sodium aluminum titanium oxide (NaAl$_5$Ti$_2$O$_{12}$) (Pbam, no. 55), temperature: 300, mass of: Na, mass: 92.0
functional: Boltzmann equation in r2SCAN, with Na's mass set to 92
share of κ$_{lat}$ due to interband phonon tunnelling at room temperature (r2SCAN, Boltzmann equation, mass substitution on one element): 9.54 %
four-phonon contribution to the total scattering rate of heat-carrying phonons at room temperature with one element's mass modified (BTE, r2SCAN): 6.9 %
mean free path above which phonons carry half of the heat at room temperature (Boltzmann transport equation, r²SCAN, altered mass for one element): 10.4 nm
lattice thermal conductivity along the a axis at room temperature from the Boltzmann transport equation in r2SCAN with the atomic mass of one element changed: 4.18 W m-1 K-1
b-axis lattice thermal conductivity at room temperature (BTE, r2SCAN) with the atomic mass of one element changed: 3.96 W m-1 K-1
κ$_L$ along c at room temperature (r2SCAN BTE, mass of one atomic species changed): 17.52 W m-1 K-1

wurtzite-stannite CdCu$_2$SiS$_4$, temperature: 300, mass of: Cd, mass: 65.4
functional: Boltzmann equation in r2SCAN, with Cd's mass set to 65.4
share of κ$_{lat}$ due to interband phonon tunnelling at room temperature (r2SCAN, Boltzmann equation, mass substitution on one element): 4.00 %
four-phonon contribution to the total scattering rate of heat-carrying phonons at room temperature with one element's mass modified (BTE, r2SCAN): 13.0 %
mean free path above which phonons carry half of the heat at room temperature (Boltzmann transport equation, r²SCAN, altered mass for one element): 128.0 nm
lattice thermal conductivity along the a axis at room temperature from the Boltzmann transport equation in r2SCAN with the atomic mass of one element changed: 4.22 W m-1 K-1
b-axis lattice thermal conductivity at room temperature (BTE, r2SCAN) with the atomic mass of one element changed: 3.55 W m-1 K-1
κ$_L$ along c at room temperature (r2SCAN BTE, mass of one atomic species changed): 4.55 W m-1 K-1

AgAsO3 (R-3), temperature: 300, mass of: Ag, mass: 23.0
functional: Boltzmann equation in r2SCAN, with Ag's mass set to 23
share of κ$_{lat}$ due to interband phonon tunnelling at room temperature (r2SCAN, Boltzmann equation, mass substitution on one element): 8.68 %
four-phonon contribution to the total scattering rate of heat-carrying phonons at room temperature with one element's mass modified (BTE, r2SCAN): 11.7 %
mean free path above which phonons carry half of the heat at room temperature (Boltzmann transport equation, r²SCAN, altered mass for one element): 18.5 nm
lattice thermal conductivity along the a axis at room temperature from the Boltzmann transport equation in r2SCAN with the atomic mass of one element changed: 6.42 W m-1 K-1
b-axis lattice thermal conductivity at room temperature (BTE, r2SCAN) with the atomic mass of one element changed: 6.42 W m-1 K-1
κ$_L$ along c at room temperature (r2SCAN BTE, mass of one atomic species changed): 2.34 W m-1 K-1

lutetium zinc sulfide (Lu$_2$ZnS$_4$) (Pnma, no. 62), temperature: 300, mass of: Lu, mass: 24.3
functional: Boltzmann equation in r2SCAN, with Lu's mass set to 24.3
share of κ$_{lat}$ due to interband phonon tunnelling at room temperature (r2SCAN, Boltzmann equation, mass substitution on one element): 7.48 %
four-phonon contribution to the total scattering rate of heat-carrying phonons at room temperature with one element's mass modified (BTE, r2SCAN): 6.1 %
mean free path above which phonons carry half of the heat at room temperature (Boltzmann transport equation, r²SCAN, altered mass for one element): 81.5 nm
lattice thermal conductivity along the a axis at room temperature from the Boltzmann transport equation in r2SCAN with the atomic mass of one element changed: 4.41 W m-1 K-1
b-axis lattice thermal conductivity at room temperature (BTE, r2SCAN) with the atomic mass of one element changed: 5.88 W m-1 K-1
κ$_L$ along c at room temperature (r2SCAN BTE, mass of one atomic species changed): 5.64 W m-1 K-1

GaZnAsS (R3m, no. 160), temperature: 300, mass of: S, mass: 75.0
functional: Boltzmann equation in r2SCAN+rVV10, with S's mass set to 75
share of κ$_{lat}$ due to interband phonon tunnelling at room temperature (r2SCAN, Boltzmann equation, mass substitution on one element): 0.00 %
four-phonon contribution to the total scattering rate of heat-carrying phonons at room temperature with one element's mass modified (BTE, r2SCAN): 10.0 %
mean free path above which phonons carry half of the heat at room temperature (Boltzmann transport equation, r²SCAN, altered mass for one element): 110.8 nm
lattice thermal conductivity along the a axis at room temperature from the Boltzmann transport equation in r2SCAN with the atomic mass of one element changed: 18.54 W m-1 K-1
b-axis lattice thermal conductivity at room temperature (BTE, r2SCAN) with the atomic mass of one element changed: 18.54 W m-1 K-1
κ$_L$ along c at room temperature (r2SCAN BTE, mass of one atomic species changed): 18.02 W m-1 K-1

Mg$_2$GeO$_4$ (Imma, no. 74), temperature: 300, mass of: Ge, mass: 28.1
functional: Boltzmann equation in r2SCAN, with Ge's mass set to 28.1
share of κ$_{lat}$ due to interband phonon tunnelling at room temperature (r2SCAN, Boltzmann equation, mass substitution on one element): 4.11 %
four-phonon contribution to the total scattering rate of heat-carrying phonons at room temperature with one element's mass modified (BTE, r2SCAN): 3.5 %
mean free path above which phonons carry half of the heat at room temperature (Boltzmann transport equation, r²SCAN, altered mass for one element): 87.4 nm
lattice thermal conductivity along the a axis at room temperature from the Boltzmann transport equation in r2SCAN with the atomic mass of one element changed: 27.75 W m-1 K-1
b-axis lattice thermal conductivity at room temperature (BTE, r2SCAN) with the atomic mass of one element changed: 22.81 W m-1 K-1
κ$_L$ along c at room temperature (r2SCAN BTE, mass of one atomic species changed): 22.92 W m-1 K-1

CdBeGe$_2$As$_4$ (I-4, no. 82), temperature: 300, mass of: Cd, mass: 200.6
functional: Boltzmann equation in r2SCAN, with Cd's mass set to 200.6
share of κ$_{lat}$ due to interband phonon tunnelling at room temperature (r2SCAN, Boltzmann equation, mass substitution on one element): 0.40 %
four-phonon contribution to the total scattering rate of heat-carrying phonons at room temperature with one element's mass modified (BTE, r2SCAN): 9.2 %
mean free path above which phonons carry half of the heat at room temperature (Boltzmann transport equation, r²SCAN, altered mass for one element): 276.1 nm
lattice thermal conductivity along the a axis at room temperature from the Boltzmann transport equation in r2SCAN with the atomic mass of one element changed: 11.54 W m-1 K-1
b-axis lattice thermal conductivity at room temperature (BTE, r2SCAN) with the atomic mass of one element changed: 11.54 W m-1 K-1
κ$_L$ along c at room temperature (r2SCAN BTE, mass of one atomic species changed): 8.42 W m-1 K-1

Ga$_4$GeSb$_2$Se (I-42m, no. 121), temperature: 300, mass of: Sb, mass: 75.0
functional: Boltzmann equation in r2SCAN+rVV10, with Sb's mass set to 75
share of κ$_{lat}$ due to interband phonon tunnelling at room temperature (r2SCAN, Boltzmann equation, mass substitution on one element): 2.00 %
four-phonon contribution to the total scattering rate of heat-carrying phonons at room temperature with one element's mass modified (BTE, r2SCAN): 11.0 %
mean free path above which phonons carry half of the heat at room temperature (Boltzmann transport equation, r²SCAN, altered mass for one element): 109.3 nm
lattice thermal conductivity along the a axis at room temperature from the Boltzmann transport equation in r2SCAN with the atomic mass of one element changed: 10.07 W m-1 K-1
b-axis lattice thermal conductivity at room temperature (BTE, r2SCAN) with the atomic mass of one element changed: 10.07 W m-1 K-1
κ$_L$ along c at room temperature (r2SCAN BTE, mass of one atomic species changed): 10.31 W m-1 K-1

DyWB4 (Pbam), temperature: 300, mass of: W, mass: 96.0
functional: Boltzmann equation in r2SCAN, with W's mass set to 96
share of κ$_{lat}$ due to interband phonon tunnelling at room temperature (r2SCAN, Boltzmann equation, mass substitution on one element): 0.76 %
four-phonon contribution to the total scattering rate of heat-carrying phonons at room temperature with one element's mass modified (BTE, r2SCAN): 1.3 %
mean free path above which phonons carry half of the heat at room temperature (Boltzmann transport equation, r²SCAN, altered mass for one element): 308.3 nm
lattice thermal conductivity along the a axis at room temperature from the Boltzmann transport equation in r2SCAN with the atomic mass of one element changed: 31.08 W m-1 K-1
b-axis lattice thermal conductivity at room temperature (BTE, r2SCAN) with the atomic mass of one element changed: 29.21 W m-1 K-1
κ$_L$ along c at room temperature (r2SCAN BTE, mass of one atomic species changed): 38.51 W m-1 K-1

cadmium zinc telluride (Cd$_2$ZnTe$_3$) (Cc, no. 9), temperature: 300, mass of: Cd, mass: 24.3
functional: Boltzmann equation in r2SCAN+rVV10, with Cd's mass set to 24.3
share of κ$_{lat}$ due to interband phonon tunnelling at room temperature (r2SCAN, Boltzmann equation, mass substitution on one element): 2.00 %
four-phonon contribution to the total scattering rate of heat-carrying phonons at room temperature with one element's mass modified (BTE, r2SCAN): 26.0 %
mean free path above which phonons carry half of the heat at room temperature (Boltzmann transport equation, r²SCAN, altered mass for one element): 213.3 nm
lattice thermal conductivity along the a axis at room temperature from the Boltzmann transport equation in r2SCAN with the atomic mass of one element changed: 7.44 W m-1 K-1
b-axis lattice thermal conductivity at room temperature (BTE, r2SCAN) with the atomic mass of one element changed: 7.06 W m-1 K-1
κ$_L$ along c at room temperature (r2SCAN BTE, mass of one atomic species changed): 7.08 W m-1 K-1

Bi2In4S9 (P-3c1), temperature: 300, mass of: Bi, mass: 121.8
functional: Boltzmann equation in r2SCAN, with Bi's mass set to 121.8
share of κ$_{lat}$ due to interband phonon tunnelling at room temperature (r2SCAN, Boltzmann equation, mass substitution on one element): 23.09 %
four-phonon contribution to the total scattering rate of heat-carrying phonons at room temperature with one element's mass modified (BTE, r2SCAN): 7.2 %
mean free path above which phonons carry half of the heat at room temperature (Boltzmann transport equation, r²SCAN, altered mass for one element): 29.1 nm
lattice thermal conductivity along the a axis at room temperature from the Boltzmann transport equation in r2SCAN with the atomic mass of one element changed: 1.78 W m-1 K-1
b-axis lattice thermal conductivity at room temperature (BTE, r2SCAN) with the atomic mass of one element changed: 1.78 W m-1 K-1
κ$_L$ along c at room temperature (r2SCAN BTE, mass of one atomic species changed): 2.38 W m-1 K-1

Sc4Al4O11 (P1), temperature: 300, grain: 20, mass of: Sc, mass: 88.9
functional: Boltzmann equation in r2SCAN, with Sc's mass set to 88.9
share of κ$_{lat}$ due to interband phonon tunnelling at room temperature (r2SCAN, Boltzmann equation, mass substitution on one element): 7.25 %
four-phonon contribution to the total scattering rate of heat-carrying phonons at room temperature with one element's mass modified (BTE, r2SCAN): 6.1 %
mean free path above which phonons carry half of the heat at room temperature (Boltzmann transport equation, r²SCAN, altered mass for one element): 77.8 nm
lattice thermal conductivity along the a axis at room temperature from the Boltzmann transport equation in r2SCAN with the atomic mass of one element changed: 8.62 W m-1 K-1
b-axis lattice thermal conductivity at room temperature (BTE, r2SCAN) with the atomic mass of one element changed: 8.50 W m-1 K-1
κ$_L$ along c at room temperature (r2SCAN BTE, mass of one atomic species changed): 7.81 W m-1 K-1

BaGe2O5 (Cmce), temperature: 300, mass of: Ba, mass: 87.6
functional: Boltzmann equation in r2SCAN, with Ba's mass set to 87.6
share of κ$_{lat}$ due to interband phonon tunnelling at room temperature (r2SCAN, Boltzmann equation, mass substitution on one element): 7.24 %
four-phonon contribution to the total scattering rate of heat-carrying phonons at room temperature with one element's mass modified (BTE, r2SCAN): 5.0 %
mean free path above which phonons carry half of the heat at room temperature (Boltzmann transport equation, r²SCAN, altered mass for one element): 31.1 nm
lattice thermal conductivity along the a axis at room temperature from the Boltzmann transport equation in r2SCAN with the atomic mass of one element changed: 7.11 W m-1 K-1
b-axis lattice thermal conductivity at room temperature (BTE, r2SCAN) with the atomic mass of one element changed: 5.81 W m-1 K-1
κ$_L$ along c at room temperature (r2SCAN BTE, mass of one atomic species changed): 2.68 W m-1 K-1

Mg3ZnS4 (Pmn21), temperature: 300, mass of: Mg, mass: 65.4
functional: Boltzmann equation in r2SCAN+rVV10, with Mg's mass set to 65.4
share of κ$_{lat}$ due to interband phonon tunnelling at room temperature (r2SCAN, Boltzmann equation, mass substitution on one element): 1.23 %
four-phonon contribution to the total scattering rate of heat-carrying phonons at room temperature with one element's mass modified (BTE, r2SCAN): 17.3 %
mean free path above which phonons carry half of the heat at room temperature (Boltzmann transport equation, r²SCAN, altered mass for one element): 198.3 nm
lattice thermal conductivity along the a axis at room temperature from the Boltzmann transport equation in r2SCAN with the atomic mass of one element changed: 21.67 W m-1 K-1
b-axis lattice thermal conductivity at room temperature (BTE, r2SCAN) with the atomic mass of one element changed: 20.74 W m-1 K-1
κ$_L$ along c at room temperature (r2SCAN BTE, mass of one atomic species changed): 20.25 W m-1 K-1

chalcopyrite MgSiAs2 (I-42d), temperature: 300, mass of: Mg, mass: 112.4
functional: Boltzmann equation in r2SCAN, with Mg's mass set to 112.4
share of κ$_{lat}$ due to interband phonon tunnelling at room temperature (r2SCAN, Boltzmann equation, mass substitution on one element): 0.96 %
four-phonon contribution to the total scattering rate of heat-carrying phonons at room temperature with one element's mass modified (BTE, r2SCAN): 8.5 %
mean free path above which phonons carry half of the heat at room temperature (Boltzmann transport equation, r²SCAN, altered mass for one element): 250.9 nm
lattice thermal conductivity along the a axis at room temperature from the Boltzmann transport equation in r2SCAN with the atomic mass of one element changed: 10.76 W m-1 K-1
b-axis lattice thermal conductivity at room temperature (BTE, r2SCAN) with the atomic mass of one element changed: 10.76 W m-1 K-1
κ$_L$ along c at room temperature (r2SCAN BTE, mass of one atomic species changed): 9.61 W m-1 K-1

perovskite SnCaO$_3$, temperature: 300, grain: 20, mass of: Ca, mass: 87.6
functional: Boltzmann equation in r2SCAN, with Ca's mass set to 87.6
share of κ$_{lat}$ due to interband phonon tunnelling at room temperature (r2SCAN, Boltzmann equation, mass substitution on one element): 7.34 %
four-phonon contribution to the total scattering rate of heat-carrying phonons at room temperature with one element's mass modified (BTE, r2SCAN): 11.8 %
mean free path above which phonons carry half of the heat at room temperature (Boltzmann transport equation, r²SCAN, altered mass for one element): 52.0 nm
lattice thermal conductivity along the a axis at room temperature from the Boltzmann transport equation in r2SCAN with the atomic mass of one element changed: 6.42 W m-1 K-1
b-axis lattice thermal conductivity at room temperature (BTE, r2SCAN) with the atomic mass of one element changed: 6.21 W m-1 K-1
κ$_L$ along c at room temperature (r2SCAN BTE, mass of one atomic species changed): 6.21 W m-1 K-1

AgMg2InS4 (Pmn21), temperature: 300, mass of: Mg, mass: 63.5
functional: Boltzmann equation in r2SCAN, with Mg's mass set to 63.5
share of κ$_{lat}$ due to interband phonon tunnelling at room temperature (r2SCAN, Boltzmann equation, mass substitution on one element): 3.73 %
four-phonon contribution to the total scattering rate of heat-carrying phonons at room temperature with one element's mass modified (BTE, r2SCAN): 24.5 %
mean free path above which phonons carry half of the heat at room temperature (Boltzmann transport equation, r²SCAN, altered mass for one element): 84.8 nm
lattice thermal conductivity along the a axis at room temperature from the Boltzmann transport equation in r2SCAN with the atomic mass of one element changed: 3.11 W m-1 K-1
b-axis lattice thermal conductivity at room temperature (BTE, r2SCAN) with the atomic mass of one element changed: 2.60 W m-1 K-1
κ$_L$ along c at room temperature (r2SCAN BTE, mass of one atomic species changed): 3.10 W m-1 K-1

sodium yttrium selenide (NaYSe$_2$) (R-3m, no. 166), temperature: 300, mass of: Na, mass: 6.9
functional: Boltzmann equation in r2SCAN, with Na's mass set to 6.9
share of κ$_{lat}$ due to interband phonon tunnelling at room temperature (r2SCAN, Boltzmann equation, mass substitution on one element): 1.80 %
four-phonon contribution to the total scattering rate of heat-carrying phonons at room temperature with one element's mass modified (BTE, r2SCAN): 10.3 %
mean free path above which phonons carry half of the heat at room temperature (Boltzmann transport equation, r²SCAN, altered mass for one element): 21.4 nm
lattice thermal conductivity along the a axis at room temperature from the Boltzmann transport equation in r2SCAN with the atomic mass of one element changed: 5.70 W m-1 K-1
b-axis lattice thermal conductivity at room temperature (BTE, r2SCAN) with the atomic mass of one element changed: 5.70 W m-1 K-1
κ$_L$ along c at room temperature (r2SCAN BTE, mass of one atomic species changed): 1.99 W m-1 K-1

ordered BeTe$_{0.5}$Se$_{0.5}$ (I-42d, no. 122), temperature: 300, mass of: Be, mass: 40.0
functional: Boltzmann equation in r2SCAN+rVV10, with Be's mass set to 40
share of κ$_{lat}$ due to interband phonon tunnelling at room temperature (r2SCAN, Boltzmann equation, mass substitution on one element): 0.90 %
four-phonon contribution to the total scattering rate of heat-carrying phonons at room temperature with one element's mass modified (BTE, r2SCAN): 6.4 %
mean free path above which phonons carry half of the heat at room temperature (Boltzmann transport equation, r²SCAN, altered mass for one element): 147.9 nm
lattice thermal conductivity along the a axis at room temperature from the Boltzmann transport equation in r2SCAN with the atomic mass of one element changed: 29.75 W m-1 K-1
b-axis lattice thermal conductivity at room temperature (BTE, r2SCAN) with the atomic mass of one element changed: 29.75 W m-1 K-1
κ$_L$ along c at room temperature (r2SCAN BTE, mass of one atomic species changed): 28.99 W m-1 K-1

Hf$_3$SiO$_8$ (P-43m, no. 215), temperature: 300, mass of: Hf, mass: 91.2
functional: Boltzmann equation in r2SCAN, with Hf's mass set to 91.2
share of κ$_{lat}$ due to interband phonon tunnelling at room temperature (r2SCAN, Boltzmann equation, mass substitution on one element): 7.86 %
four-phonon contribution to the total scattering rate of heat-carrying phonons at room temperature with one element's mass modified (BTE, r2SCAN): 8.6 %
mean free path above which phonons carry half of the heat at room temperature (Boltzmann transport equation, r²SCAN, altered mass for one element): 15.0 nm
lattice thermal conductivity along the a axis at room temperature from the Boltzmann transport equation in r2SCAN with the atomic mass of one element changed: 6.33 W m-1 K-1
b-axis lattice thermal conductivity at room temperature (BTE, r2SCAN) with the atomic mass of one element changed: 6.33 W m-1 K-1
κ$_L$ along c at room temperature (r2SCAN BTE, mass of one atomic species changed): 6.33 W m-1 K-1

CdAg$_2$GeTe$_4$ (I-4, no. 82), temperature: 300, grain: 20, mass of: Ag, mass: 63.5
functional: Boltzmann equation in r2SCAN+rVV10, with Ag's mass set to 63.5
share of κ$_{lat}$ due to interband phonon tunnelling at room temperature (r2SCAN, Boltzmann equation, mass substitution on one element): 11.54 %
four-phonon contribution to the total scattering rate of heat-carrying phonons at room temperature with one element's mass modified (BTE, r2SCAN): 28.8 %
mean free path above which phonons carry half of the heat at room temperature (Boltzmann transport equation, r²SCAN, altered mass for one element): 21.2 nm
lattice thermal conductivity along the a axis at room temperature from the Boltzmann transport equation in r2SCAN with the atomic mass of one element changed: 0.98 W m-1 K-1
b-axis lattice thermal conductivity at room temperature (BTE, r2SCAN) with the atomic mass of one element changed: 0.98 W m-1 K-1
κ$_L$ along c at room temperature (r2SCAN BTE, mass of one atomic species changed): 0.95 W m-1 K-1

Ag2SiO3 (P212121), temperature: 300, mass of: Si, mass: 72.6
functional: Boltzmann equation in r2SCAN, with Si's mass set to 72.6
share of κ$_{lat}$ due to interband phonon tunnelling at room temperature (r2SCAN, Boltzmann equation, mass substitution on one element): 30.63 %
four-phonon contribution to the total scattering rate of heat-carrying phonons at room temperature with one element's mass modified (BTE, r2SCAN): 13.1 %
mean free path above which phonons carry half of the heat at room temperature (Boltzmann transport equation, r²SCAN, altered mass for one element): 7.9 nm
lattice thermal conductivity along the a axis at room temperature from the Boltzmann transport equation in r2SCAN with the atomic mass of one element changed: 1.74 W m-1 K-1
b-axis lattice thermal conductivity at room temperature (BTE, r2SCAN) with the atomic mass of one element changed: 1.12 W m-1 K-1
κ$_L$ along c at room temperature (r2SCAN BTE, mass of one atomic species changed): 1.42 W m-1 K-1

MgZn3O4 (Cm), temperature: 300, grain: 20, mass of: Mg, mass: 65.4
functional: Boltzmann equation in r2SCAN, with Mg's mass set to 65.4
share of κ$_{lat}$ due to interband phonon tunnelling at room temperature (r2SCAN, Boltzmann equation, mass substitution on one element): 1.00 %
four-phonon contribution to the total scattering rate of heat-carrying phonons at room temperature with one element's mass modified (BTE, r2SCAN): 10.0 %
mean free path above which phonons carry half of the heat at room temperature (Boltzmann transport equation, r²SCAN, altered mass for one element): 110.3 nm
lattice thermal conductivity along the a axis at room temperature from the Boltzmann transport equation in r2SCAN with the atomic mass of one element changed: 38.86 W m-1 K-1
b-axis lattice thermal conductivity at room temperature (BTE, r2SCAN) with the atomic mass of one element changed: 41.21 W m-1 K-1
κ$_L$ along c at room temperature (r2SCAN BTE, mass of one atomic species changed): 36.98 W m-1 K-1

HgCd3S4 (Pmn21), temperature: 300, mass of: Hg, mass: 112.4
functional: Boltzmann equation in r2SCAN, with Hg's mass set to 112.4
share of κ$_{lat}$ due to interband phonon tunnelling at room temperature (r2SCAN, Boltzmann equation, mass substitution on one element): 4.91 %
four-phonon contribution to the total scattering rate of heat-carrying phonons at room temperature with one element's mass modified (BTE, r2SCAN): 39.9 %
mean free path above which phonons carry half of the heat at room temperature (Boltzmann transport equation, r²SCAN, altered mass for one element): 54.5 nm
lattice thermal conductivity along the a axis at room temperature from the Boltzmann transport equation in r2SCAN with the atomic mass of one element changed: 3.15 W m-1 K-1
b-axis lattice thermal conductivity at room temperature (BTE, r2SCAN) with the atomic mass of one element changed: 3.37 W m-1 K-1
κ$_L$ along c at room temperature (r2SCAN BTE, mass of one atomic species changed): 3.49 W m-1 K-1